First-principles data

At the LAK on r2SCAN geometries level, an O atom (bonded to 1 In and 3 Zn at 1.92 to 2.31 Å) in amorphous In-Ga-Zn oxide (In:Ga:Zn = 4:2:3) (defect-free, quenched sample 1) (remark: such values missed their lab check; a learned potential made the glass) shows a ¹⁷O quadrupolar coupling constant C_Q of -1.63 MHz.
At the HSE06 on r2SCAN+rVV10 geometries level, layered hexagonal (held flat) GaN with Lu on 16.7% of the cation sites (clamped to the wurtzite phase's (0001) plane at +3% biaxial strain, one quasi-random Ga40Lu8N48 cell) (remark: this method missed its lab check) shows a calculated bandgap (counting any defect levels) of 2.51 eV.
According to ωB97M-V/SMD//B3LYP-D4, the aqueous cleavage of the Si-Si bond of SiH2-SiH2 in the ring SiH2(SiH2)3 (a cluster model of amorphous silicon) by water (3 further explicit waters, in pure water, direct path with no adduct) (remark: this method missed its lab check) has a contribution of the gas-phase electronic energy to Δ‡G at T = 25 °C of 173.7 kJ/mol, a continuum solvation correction ΔΔG_solv to the free-energy barrier at 25 °C of -121.3 kJ/mol, a ΔZPE‡ at 25 °C of -1.9 kJ/mol, a thermal correction to ΔH‡ at 25 °C (ZPE not included) of 0.8 kJ/mol and an entropic contribution (−TΔS‡) to the Gibbs free energy of activation at 25 °C of 37.8 kJ/mol.
According to r2SCAN+rVV10, a freestanding ZrO₂ membrane with (100) faces and 8 cation layers, derived from the polar oIII polymorph (Pca2_1) (c-axis polarization, substitution of 2 F for one O on both sides of the slab (2 per side, cell area 26 Å²)) (remark: the same calculation in HSE06 missed its lab check; the k-mesh can miss a band edge) has an E_vac − E_VBM(bulk) averaged over both surfaces of 9.38 eV.
At the rev-vdW-DF2//r2SCAN+rVV10 level, the removal of one surface atom as RuF(g) on initially bare Ru(0001), after adsorbing 11.9 F per nm² (0.76 nm² cell) (remark: not checked against measurements; an upper bound) shows a ΔE_rem (minimum over sites found, any ligands supplied by the surface) of 7.09 eV.
At the r2SCAN+rVV10 level, a shorted capacitor of monoclinic (P21/c) Hf0.5Zr0.5O2 (001) between Si-ended CoSi2(001) electrodes (8 cation planes thick, ordered alloy, clamped to the polar phase's lattice, twofold axis a along the polar phase's long axis, fluorite-type CoSi2 strained to fit the film, abrupt single-domain model, at the narrower of its two interfaces) (remark: not checked against measurements; the electrode is strained by up to 5.1%) shows an areal density of Zr(film)–Si(electrode) contacts of 15.1 per nm², a smallest interatomic separation between film-side Zr and electrode-side Si of 3.05 Å and a mean contact distance between the film's zirconium and the electrode's silicon atoms of 3.25 Å.
At the rev-vdW-DF2 level, Ni-terminated δ-Ni₂Si(100) with F substituted for one Ni atom 0.7 Å below the surface (cell edges b₀ < a₀ < c₀, F sits off the site in the optimized structure) (remark: this method missed its lab check on pure metals) shows a ΔE_seg (this site minus the equivalent site at 3.8 Å depth) of -2.96 eV.
At the r2SCAN+rVV10 level, wurtzite Al₀.₇₅Sc₀.₂₅N alloyed with Be at 8.33% of the metal sites and O at 8.33% of the non-metal sites (no applied stress, one SQS realization with cell contents Al₃₂Sc₁₂Be₄N₄₄O₄, uniformly poled (one domain)) (remark: this method missed its lab check) shows a piezoelectric strain constant d33 of 15.9 pm/V, a piezoelectric strain constant d31 of -5.6 pm/V, a piezoelectric strain constant d15 of -2.2 pm/V and a substrate-clamped piezoelectric response d33,f along c of 10.14 pm/V.
According to r2SCAN+rVV10, P21/c HfO₂ co-doped with 6.25% Al on the cation sublattice and 3.12% F on the anion sublattice (0 GPa, Hf₃₀Al₂O₆₂F₂ quasirandom supercell, single configuration) (remark: not checked against measurements) has a VRH bulk modulus of 207 GPa and a polycrystalline shear modulus in the Hill approximation of 95 GPa.
According to one-shot HSE06 on r2SCAN+rVV10 orbitals and geometries, a substrate-free film of 8 cation layers cut parallel to (101̄0) from a wurtzite-type AlN crystal (P63mc) (without adsorbed species) (remark: this method missed its lab check; the k-mesh can miss a band edge) has an E_vac − E_VBM(bulk) averaged over both surfaces of 6.81 eV.
According to r2SCAN+rVV10, a shorted capacitor of tetragonal (P4mm) KNbO3 (001) between Pt(001) electrodes (17 cation planes thick, ending in NbO2, fcc Pt strained to fit the film, abrupt single-domain model) (remark: this method missed its lab check; sensitive to the k-mesh; carriers spilled into the film in r2SCAN+rVV10, so barriers and fields reflect a pinned band edge, not the interface; includes any change in the interface's bonding) has an n-type Schottky barrier for P away from the electrode relative to P toward it of 0.52 eV, a Φ_n(P away from electrode) − Φ_n(P toward electrode), scaled to a thick film of 0.67 eV and an eff. screening length of 0.079 Å.
At the a collision-limit estimate on PBE0-D3(BJ) level, the gas-phase reaction TaCl(NMe2)4 → Ta(NMe2)4 + Cl (remark: not checked against measurements) shows a common logarithm of an upper bound on the high-pressure-limit rate constant in s⁻¹ at 200 °C of -28.9, a common logarithm of an upper bound on the high-pressure-limit rate constant in s⁻¹ at 300 °C of -20.9 and a common logarithm of an upper bound on the high-pressure-limit rate constant in s⁻¹ at 400 °C of -15.4.
According to ωB97M-V//ωB97X-D3(BJ), the gas-phase dissociation Hthd⁺ → (CH3)3CCCHC(O)C(CH3)3 + OH⁺ (parent molecule: 2,2,6,6-tetramethyl-3,5-heptanedione (enol)) (remark: not checked against measurements) has an energy of dissociation at 0 K of 9.84 eV.
At the r2SCAN ΔSCF on r2SCAN+rVV10 geometries level, an N atom (in C6H18N3Si; bonded to 2 C and Si) of reacted SiH(NMe2)3 (split into C6H18N3Si (on Rh) and H (on Rh)) on clean Rh(111) surface (coverage = 1.01/nm2) (remark: not checked against measurements; other products may be lower) shows an initial-state part of the N 1s shift (relative to N bonded to 2 C and Si in gaseous SiH(NMe2)3, after adding the adsorbate-free surface's work function) of 1.56 eV.
At the ωB97X-D3(BJ) level, gaseous Mo(CO)(PMe3)⁻ (doublet, anion of: carbonyl(trimethylphosphine)molybdenum) (remark: a ground state's spin is unsure) shows a Mo–C interatomic distance (central atom to ligand) of 1.843 Å, a distance between the molybdenum and phosphorus atoms of 2.321 Å and a C–Mo–P interatomic angle of 77 °.
At the LAK on r2SCAN geometries level, an O atom (bonded to 2 In and 2 Zn; 2.57 Å from the defect) at interstitial H (charge -1; as a hydroxyl; nearest metals Ga at 2.4 Å, Zn at 2.5 Å, Ga at 2.6 Å, Zn at 2.6 Å and Zn at 3.0 Å) in a-InGaZnO₄ at a low density of 5.24 g/cm³ (remark: such values missed their lab check; a learned potential made the glass; metals trap two of the electrons, and in HSE06 such forms are almost never as stable as charge +1; includes a lasting rearrangement of the glass) shows a ¹⁷O quadrupolar coupling constant C_Q of -2.69 MHz.
At the LAK on r2SCAN geometries level, an In atom (bonded to 4 O; 3.77 Å from the defect) at an O vacancy (charge 0; the missing O was bonded to 2 In, 1 Ga and 1 Zn; nearest metals Zn at 1.4 Å, In at 2.3 Å, In at 2.4 Å, Ga at 2.4 Å and Zn at 3.5 Å) in amorphous phase of In-Ga-Zn-O with 2:1:1 cation stoichiometry (remark: such values missed their lab check, which had only other elements; a learned potential made the glass; it may ionize in a larger cell) shows a nuclear quadrupole interaction constant C_Q(¹¹⁵In) of -217 MHz.
At the RPBE on r2SCAN+rVV10 geometries level, single Rh adatom on suspended monolayer 1H (trigonal prismatic) MoS₂ with one Mo site occupied by Nb (remark: not checked against measurements; assumes that the spin changes freely) shows a cross-layer diffusion barrier starting at the landing site of 4.27 eV.
At the DFT-HSE06 level, Zr2Rh in I4/mcm (r2SCAN structure) (remark: the lattice has imaginary phonons at 295 K in one or more functionals) shows a Sharvin conductance per unit area through the (001) plane of 0.576 ×10¹⁵ S/m², a Sharvin conductance per unit area through the (100) plane of 0.689 ×10¹⁵ S/m², a Sharvin conductance per unit area through the (110) plane of 0.666 ×10¹⁵ S/m², a Sharvin conductance per unit area through the (101) plane of 0.645 ×10¹⁵ S/m² and a Sharvin conductance per unit area through the (111) plane of 0.666 ×10¹⁵ S/m².
According to RPBE//rev-vdW-DF2, the reaction AlH(acac)* → Al(acac)* + H* on Cu(111) (acac: acetylacetonate) has an activation barrier relative to the adsorbed reactant of 0.00 eV.
At the r2SCAN+rVV10 level, the reaction C3H4F3S* → C3H3F3 + S* + H* at a full inhibitor layer of CF3C2H4SH (bound by CF3C2H4SH + NH2* → C3H4SF3* + NH3; 3.4 per nm²) on amorphous Si₃N₄ with 4.3 NH₂ and 4.3 NH per 100 Å² of surface (in-plane cell area 1.16 nm²) (remark: this method missed its lab check on layers' densities and losses; its edge-sharing tetrahedra may be unusually reactive; one patch of a glass that a learned potential made; the slab has a lower form) shows an energy barrier of 1.97 eV, a ΔE_rxn (adsorbed products) of 1.08 eV, an energy change of reaction, with the gaseous product released from the surface of 1.60 eV and a desorption energy E_des of the gas-phase product of 0.51 eV.
According to ωB97M-V/C-PCM//B3LYP-D4, the aqueous cleavage of the Ti-O bond of Ti(OH)2F-OTi(OH)3 (a cluster model of TiO2) by acid hydrolysis with H3O⁺ (3 further explicit waters, etchant at 1 mol/L, hydrolysis) (remark: this method missed its lab check; includes the metal's uptake of water; the metal may hold too few waters; forms with a further bridge, which can be much lower, were left out) has a Gibbs free energy of the reactant complex relative to the separated reactants at 25 °C of 4.6 kJ/mol, a Gibbs free energy of activation for Ti–O bond cleavage at 25 °C relative to the separated reactants of 31.6 kJ/mol and a ΔG(separated reactants → product complex) at 25 °C of 31.3 kJ/mol.
According to DFT-r2SCAN, an In atom (neighbours O at 2.13, 2.15, 2.15, 2.20, 2.22 and 2.42 Å; nearest metal Zn at 3.02 Å; 4.27 Å from the defect) at an O vacancy (charge +1; the missing O was bonded to 1 In, 1 Ga and 2 Zn; nearest metals Zn at 1.8 Å, Zn at 1.8 Å, In at 2.6 Å, Ga at 2.9 Å and Zn at 3.5 Å) in amorphous phase of In-Ga-Zn-O with 5:1:6 cation stoichiometry (remark: a learned potential made the glass; it may ionize in a larger cell; this form is never the stable one in HSE06) has a site-projected s spin magnetisation (PAW sphere) of 0.003 electrons, a n_p↑ − n_p↓ within the atomic PAW sphere of 0.000 electrons and a d-projected spin population within the atomic PAW sphere of 0.000 electrons.
According to r2SCAN+rVV10, one Ne atom in amorphous HfO2 (at one cell's bottleneck, in a ring of 5 Hf and 5 O atoms, centred 0.82 Å from the nearest atom of the undisturbed glass, closest contact Ne to O 2.18 Å, at the transition state) (remark: a learned potential made the glass; bonds of the glass change) has a Ne Bader charge of -0.04 e, a displacement of the most displaced atom of the amorphous host of 1.75 Å and a deformation energy of the glass of 1.29 eV.